Q: What does GGA-PBEsol give for TaNbO$_5$ in No. 11?
A: The shortest bond length from Nb to its first coordination sphere is 1.793 angstrom and the maximum first-shell bond length around niobium is 2.191 angstrom.